compound	symmetry	system	functional	remark	axial ⁹¹Zr hyperfine coupling b (A∥ = a + 2b) [MHz]
monoclinic zirconium(IV) oxide	-	Zr self-interstitial, charge +1, spin 1/2, about C1 symmetry, nucleus: Zr with 7 O at 2.13 to 2.29 Å and 1 Zr at 2.76 Å, 2.76 Å from the atom with the most spin	PBEsol on HSE06 geometries	hardly checked against measurements for such a metal; the orbital term is left out, and may be large; the isotropic part lacks core polarization	-12.1
ordered Hf₀.₅Zr₀.₅O₂	Pc	C-on-O substitution, polar orthorhombic phase, Hf and Zr in alternate (001) planes, charge -1, spin 1/2, on the O site with 2 Hf and 2 Zr at a mean 2.19 Å, about C1 symmetry, nucleus: Zr with 6 O at 2.04 to 2.32 Å and 1 C at 2.19 Å, 2.19 Å from the atom with the most spin	r2SCAN on HSE06 geometries	this charge is never the stable one; the isotropic part lacks core polarization; in a test radical the isotropic part was over 25% off the all-electron value	-8.69